First-principles data

[HSE06] ScPS4, Pb substituting for Sc in a sheet, 1 in 6: cell parameter a = 6.300 Å, b-axis lattice constant = 6.577 Å, thickness between the outermost atoms = 5.087 Å, mean distance between the dopant and its 7 nearest neighbours = 2.878 Å, areal strain based on area per atom = 1.775 %
[r²SCAN] Ti2InN (P6_3/mmc), substitutional Hf on the In site (Hf_In), dopant: Hf, 25%: cell parameter a = 3.060 Å, lattice parameter c = 14.23 Å, mean distance between the dopant and its 12 nearest neighbours = 3.085 Å, relative variation of the volume per atom = 0.847 %